Computed values

Within SevenNet-l3i5 (machine-learned potential), a neutral F interstitial in BN [F-43m] (54-atom cell, B-rich) is found to have a formation energy of 6.8 eV.

The (11-20) surface of rhombohedral ordered Hf0.5Ti0.5NiSi [R3m, No. 160] (4.0 Å slab) was studied in GAM, where its E_surf equals 2.1 J m-2.

A Bi-on-Ca substitution in trigonal Ca2SrAs2 [P-3m1, No. 164] (1 out of 12) was studied in PET-OMat-S (machine-learned potential), where its energy of substitution equals 2.3 eV.

A F-on-O substitution in tetragonal CuO [P42/mmc, No. 131] (25% F-doped) was studied in DFT-PBEsol, where its density of states within about 0.4 eV of the Fermi energy equals 0.680 states/eV per atom.

Within HISS, VSn2O6 [C2/m] is found to have an atomic volume of 12 A^3/atom.

monoclinic ordered Hf0.5Ti0.5Pd2O6 [C2/m, No. 12] was studied in DFT-r2SCAN, where its ΔH_f equals -1.5 eV/atom.

Within DFT-HSE06, a Se-on-O substitution (site 5 of 5) in monoclinic Y2O3 (1 out of 18) is found to have an energy of substitution of 4.3 eV.

Hf2TiRu2NiGa2Al [Pm] was studied in DFT-r2SCAN, where its reflectance (589 nm) equals 52.59 %, its refractive index n (λ = 589 nm) equals 3.633, its extinction coefficient at 589 nm equals 3.031, its refractive index n (λ = 193 nm) equals 1.347 and its extinction coefficient at 193 nm equals 2.336.